First-principles data

* CH3C(O)OOH + SiH(GeH3)2(SiH3) reaction yielding CH3COOH + Si(OH)(GeH3)2(SiH3) in water, undissociated solutes at 1 mol L⁻¹ in pure water, no explicit solvent molecules: DLPNO-CCSD(T)/CBS//B3LYP-D4 plus ωB97M-V/SMD solvation (remark: checked against only a few measurements) Gibbs free energy of reaction at 25 °C -406.7 kJ/mol
* reaction H2* → 2 H* on Ru(0001) precovered with 0.6 cymene per nm², 1.59 nm² cell, cymene: p-cymene: harmonic transition-state theory on r²SCAN+rVV10//rev-vdW-DF2 (remark: the same calculation in rev-vdW-DF2 missed its lab check on clean surfaces' barriers) log10 of the backward rate constant in site⁻¹ s⁻¹ at 300 °C and unit coverages 7.6, log10(reaction probability per collision from the gas) at 300 °C, site blocking by the layer ignored 0.0
* α-gallia, interstitial Si (Si(i)): HSE (remark: this charge state isn't settled) shortest Si–O bond length, q = +4 1.79 angstrom, shortest Si–O bond length, q = +2 1.65 angstrom
* bare W(110), reaction Hf(NMe2)4 → C8H23HfN4* + H* (by C-H scission; Hf(NMe2)4 = tetrakis(dimethylamido)hafnium) at a full inhibitor layer of CF3COOH (bound by CF3COOH → C2OF3* + O* + ½ H2; 3.4 per nm²), less one molecule per cell,, 1.48 nm² cell: rev-vdW-DF2//r²SCAN+rVV10 (remark: not checked against measurements; the adsorbed precursor is ionized, so this holds only at about one per cell) activation energy from the adsorbed state 0.24 eV
* rutile GeO2 in P42/mnm, Ti on Ge's site, net spin 0 μB at charge 0 and 1 μB at charge -1: HSE (remark: such energies were too low in their lab check) vertical optical transition energy for electron ionization at q = -1 1.07 eV, Eem for hole capture at q = -1 (vertical, if radiative) 2.71 eV
* N on O's site in amorphous InGaZnO4 of low density (4.75 g/cm³), at an O site originally bonded to Ga at 1.82 Å, In at 2.15 Å, In at 2.16 Å: r²SCAN (remark: a learned potential made the glass; not checked against measurements, and a related check on crystals missed; a single hole may be bound too weakly; one site in one model; the holes would rather be in the valence band) Ec − ε(+/0) 1.64 eV, ε(+/0) − Ev -0.04 eV
* gas-phase reaction Sn(NMe2)2(OiPr)2 → Sn(NMe2)2(OiPr) + OiPr: a collision-limit estimate on CCSD(T)//PBE0-D3(BJ) (remark: not checked against measurements) log10 of the upper limit to the high-pressure-limit rate constant (s⁻¹) at 200 °C -15.8, log10 of the upper limit to the high-pressure-limit rate constant (s⁻¹) at 300 °C -9.4, log10 of the upper limit to the high-pressure-limit rate constant (s⁻¹) at 400 °C -4.9
* clean (001) surface of C54-type TiSi2, tetrakis(dimethylamido)hafnium adsorbed on a full inhibitor layer of trimethoxy(propyl)silane (bound by Si(nPr)(OMe)3 → SiC5H13O2* + CH3O*; 1.3 per nm²), less one molecule per cell,, supercell area of 1.57 nm²: transition-state theory on optB88-vdW//r²SCAN+rVV10 (remark: not checked against measurements; the slab has a lower form; with estimated vibrations) Arrhenius activation energy for molecular desorption (250 °C) 3.37 eV, common logarithm of k_des in s⁻¹ for the molecularly adsorbed species leaving intact at 150 °C -16.1, common logarithm of k_des in s⁻¹ for the molecularly adsorbed species leaving intact at 250 °C -8.4, common logarithm of k_des in s⁻¹ for the molecularly adsorbed species leaving intact at 350 °C -3.2